DFT results

r2SCAN meta-GGA run on monoclinic HfO2 [P21/c], C on O's site next to Ta on Hf's site, charge -1, on the O site with 4 Hf at 2.14 to 2.25 Å finished: Bader partial charge q on one oxygen atom lying 4.3 Å from the defect center = -1.30 e, Bader partial charge q on one oxygen atom lying 4.7 Å from the defect center = -1.30 e, Bader partial charge q on one oxygen atom lying 5.0 Å from the defect center = -1.30 e
r2SCAN meta-GGA run on α-Al2O3 [R-3c], N on O's site next to Y on Al's site, charge +1 finished: Bader charge on a single O atom at 2.6 Å from the defect centre, the higher of 2 distinct values there = -1.14 e, partial charge q from Bader analysis of one O atom 2.7 Å away from the defect center, the lower in signed value of 2 types there = -1.67 e, Bader charge on a single O atom at 2.7 Å from the defect centre, the higher of 2 distinct values there = -1.60 e, partial charge q from Bader analysis of one O atom 2.8 Å away from the defect center, the lower in signed value of 2 types there = -1.68 e, Bader charge on a single O atom at 2.8 Å from the defect centre, the higher of 2 distinct values there = -1.60 e, Bader partial charge q on one oxygen atom lying 2.9 Å from the defect center = -1.67 e
r2SCAN meta-GGA run on β-Ga2O3 [C2/m], complex formed by Zn incorporated on the Ga sublattice and In incorporated on the Ga sublattice, Ga site (6 × O, 1.94–2.07 Å), q = -1 finished: Bader partial charge q on one oxygen atom lying 1.4 Å from the defect center = -1.30 e, Bader partial charge q on one oxygen atom lying 1.5 Å from the defect center = -1.30 e, Bader partial charge q on one oxygen atom lying 2.4 Å from the defect center = -1.30 e, Bader partial charge q on one oxygen atom lying 2.5 Å from the defect center = -1.30 e, Bader partial charge q on one oxygen atom lying 2.6 Å from the defect center = -1.30 e, Bader partial charge q on one oxygen atom lying 2.7 Å from the defect center = -1.31 e
r2SCAN on r2SCAN+rVV10 geometries run on hydroxylated hexagonal La2O3(0001) surface at a coverage of 10.0 OH nm⁻², surface O atom (bonded to H and 2 La, and to C of the adsorbate; donating an H bond to O; 0.1 Å above the adsorbate-free surface's top heavy atom) beside intact adsorbed HCOOH, adsorbate coverage of 0.83 per nm² (remark: one of several forms of this termination; the surface is metastable, as it has a lower form; at best metastable, as a reacted form is lower; a bond of the surface opens; a little less sure, as it converged slowly) finished: net Bader charge of the core-ionized oxygen atom, core-hole charge included = -0.77 e
r2SCAN on r2SCAN+rVV10 geometries run on hydroxylated anatase TiO2 (001) facet with 4.7 singly coordinated OH groups per nm², O atom (bonded to H and O; donating an H bond to O) of intact adsorbed H2O2, adsorbate coverage of 0.78 per nm² (remark: the real surface's full reconstruction is left out) finished: ground-state QTAIM charge of O = -0.60 e
r2SCAN meta-GGA run on monoclinic ZrO2 [P2_1/c], complex formed by a vacant O site and Cl incorporated on the O sublattice, charge -1, on the O site with 3 Zr at 2.05 to 2.16 Å, atom: O with 4 Zr at 2.16 to 2.30 Å, 3.0 Å from the defect finished: O Bader charge q (ground state) = -1.36 e, defect-induced change in the Bader charge on oxygen = 0.00 e